DFT results

Compound & Symmetry & System & Theory & Result \\
\hline
Ag$_{2}$Sn & Cmcm, no. 63 & - & r2SCAN & average DOS within approximately ±0.4 eV of the Fermi level 0.272 states/eV per atom; highest zone-center phonon frequency of the computed cell 144.0 cm-1 \\
TiZr2N3 & P63/mmc & - & HSE06 & average DOS within approximately ±0.4 eV of the Fermi level 0.401 states/eV per atom \\
AgGe$_{2}$P$_{3}$ & Cm, no. 8 & - & r2SCAN & average DOS within approximately ±0.4 eV of the Fermi level 0.108 states/eV per atom; highest zone-center phonon frequency of the computed cell 403.1 cm-1 \\
In$_{3}$Al$_{2}$As$_{2}$NP$_{2}$ & Cm, no. 8 & - & PBEsol & average DOS within approximately ±0.4 eV of the Fermi level 0.033 states/eV per atom; highest zone-center phonon frequency of the computed cell 678.2 cm-1; In$_{3}$Al$_{2}$N$_{3}$P$_{2}$–In$_{3}$Al$_{2}$As$_{3}$P$_{2}$ mixing energy (Cm endmembers as reference) 1.194 meV atom⁻¹ \\
Ti$_{2}$CrN & P$\bar{3}$m1, no. 164 & at the lattice parameters of Hf$_{2}$CrN & AM05 & average DOS within approximately ±0.4 eV of the Fermi level 0.969 states/eV per atom; highest spin moment of any atom 2.850 μB \\
TaWV$_{2}$S$_{8}$ & Pmm2, no. 25 & biaxially strained by +1.6% in the (010) plane & LDA & average DOS within approximately ±0.4 eV of the Fermi level 0.618 states/eV per atom; highest spin moment of any atom 0.005 μB \\
Ga$_{3}$AlNSbAs$_{2}$ & Pm, no. 6 & - & r2SCAN & average DOS within approximately ±0.4 eV of the Fermi level 0.087 states/eV per atom; highest zone-center phonon frequency of the computed cell 527.7 cm-1; Ga$_{3}$AlNAs$_{3}$–Ga$_{3}$AlNSb$_{3}$ mixing energy (Pm endmembers as reference) 25.43 meV atom⁻¹ \\
Ti6HfNb2In3 & Cmmm & -2.4% biaxial strain in the (001) plane & TASK & average DOS within approximately ±0.4 eV of the Fermi level 0.929 states/eV per atom \\
MnFeAl$_{4}$ & P4/mmm, no. 123 & - & LDA & average DOS within approximately ±0.4 eV of the Fermi level 0.584 states/eV per atom; spin polarization around the Fermi energy -38.25 %; highest spin moment of any atom 0.992 μB \\
B3P2Bi & P3m1 & on the lattice of B3P2Sb & MGGAC & average DOS within approximately ±0.4 eV of the Fermi level 0.068 states/eV per atom \\
Pt8Pd2ZnHg & I4/mmm & - & HSE06 & average DOS within approximately ±0.4 eV of the Fermi level 0.817 states/eV per atom \\
Ta$_{2}$Nb$_{3}$HfC$_{6}$ & P3m1, no. 156 & - & r2SCAN & average DOS within approximately ±0.4 eV of the Fermi level 0.310 states/eV per atom \\